Nb₆PdAu in Cmmm
functional: r²SCAN
ε1 at 633 nm: -18
ε″(633 nm): 31